Calculated properties

- diamond cubic Si, substitutional Zn impurity, charge -2, no free-carrier scattering, 1e20 defects/cm³, 300 K, relaxation-time approximation: PBEsol (partly with r2SCAN force constants) + T-matrix and Boltzmann transport (remark: the same calculation in r2SCAN missed its lab check on dopants that give free carriers) cut-off frequency below which phonon modes account for 50% of the lattice heat conduction 1.5 THz, phonon MFP Λ at κ$_{cum}$/κ$_{L}$ = 50% 1700 nm
- tetragonal rutile SnO$_{2}$, Ga incorporated on the Sn sublattice, charge -1, no free-carrier scattering, 1e20 defects/cm³, 300 K, relaxation-time approximation: PBEsol (partly with r2SCAN force constants) + T-matrix and Boltzmann transport (remark: the same calculation in r2SCAN missed its lab check on dopants that give free carriers; the defect's scattering is probably a little low) cut-off frequency below which phonon modes account for 50% of the lattice heat conduction 2.9 THz, phonon MFP Λ at κ$_{cum}$/κ$_{L}$ = 50% 62 nm
- 4H-SiC, Ni incorporated on the C sublattice, 4H polytype, quasi-cubic (k) C site, neutral, 1e20 defects/cm³, 300 K, relaxation-time approximation: HSE06 (partly with r2SCAN force constants) + T-matrix and Boltzmann transport (remark: the same calculation in r2SCAN missed its lab check; from a small supercell, whose images affect the defect strongly) cut-off frequency below which phonon modes account for 50% of the lattice heat conduction 2.4 THz, phonon MFP Λ at κ$_{cum}$/κ$_{L}$ = 50% 910 nm
- wurtzite BeO, Li interstitial defect, charge +1, no free-carrier scattering, 1e20 defects/cm³, 300 K, relaxation-time approximation: r2SCAN + T-matrix and Boltzmann transport (remark: this method missed its lab check on dopants that give free carriers; the defect's scattering is probably a little low) cut-off frequency below which phonon modes account for 50% of the lattice heat conduction 8.2 THz, phonon MFP Λ at κ$_{cum}$/κ$_{L}$ = 50% 74 nm
- zinc-blende BN, As incorporated on the B sublattice, charge +1, 1 unpaired electron, no free-carrier scattering, 1e20 defects/cm³, 300 K, relaxation-time approximation: PBEsol (partly with r2SCAN force constants) + T-matrix and Boltzmann transport (remark: the same calculation in r2SCAN missed its lab check on dopants that give free carriers; the defect's scattering is probably a little low; leaves out scattering by the defect's spin or reorientation; from a small supercell, whose images affect the defect strongly) cut-off frequency below which phonon modes account for 50% of the lattice heat conduction 10 THz, phonon MFP Λ at κ$_{cum}$/κ$_{L}$ = 50% 92 nm
- bixbyite In$_{2}$O$_{3}$ (Ia$\bar{3}$), H interstitial defect, charge +1, no free-carrier scattering, 1e20 defects/cm³, 300 K, relaxation-time approximation: r2SCAN + T-matrix and Boltzmann transport (remark: this method missed its lab check on dopants that give free carriers; the defect's scattering is probably a little low) cut-off frequency below which phonon modes account for 50% of the lattice heat conduction 1.5 THz, phonon MFP Λ at κ$_{cum}$/κ$_{L}$ = 50% 130 nm
- zinc-blende AlSb, Sn incorporated on the Al sublattice, charge +1, no free-carrier scattering, 1e20 defects/cm³, 300 K, relaxation-time approximation: HSE06 (partly with r2SCAN force constants) + T-matrix and Boltzmann transport (remark: the same calculation in r2SCAN missed its lab check on dopants that give free carriers; the defect's scattering is probably a little low) cut-off frequency below which phonon modes account for 50% of the lattice heat conduction 1.5 THz, phonon MFP Λ at κ$_{cum}$/κ$_{L}$ = 50% 210 nm
- wurtzite ZnO (P6$_{3}$mc), F incorporated on the O sublattice, charge +1, no free-carrier scattering, 1e20 defects/cm³, 300 K, relaxation-time approximation: r2SCAN + T-matrix and Boltzmann transport (remark: this method missed its lab check on dopants that give free carriers; the defect's scattering is probably a little low) cut-off frequency below which phonon modes account for 50% of the lattice heat conduction 2.0 THz, phonon MFP Λ at κ$_{cum}$/κ$_{L}$ = 50% 140 nm